Simulation summary

- InMe3 adsorbed on a free monolayer of WSe2, molecular adsorption, coverage 0.66 nm⁻²: r²SCAN+rVV10 shortest bond from adsorbate In to surface Se 3.15 Å
- hexagonal SiC in P6_3mc, interstitial H at the (5,3) triple Shockley stacking fault on the (0001) plane, 4H structure, stacking in Zhdanov notation toward the Si-polar face, net charge +1, ΔE = E(site) − E(most stable bulk site on the polar fault's lower-energy side): HSE06 on r²SCAN geometries (VASP) (remark: not checked against measurements; a relaxation didn't converge; uncertain by about 0.01 eV from the potential step across the fault) site energy (2.2 Å from the fault's middle towards the anion face, beside 1 C) 0.142 eV, site energy (4.7 Å from the fault's middle towards the anion face, beside 1 C) 0.075 eV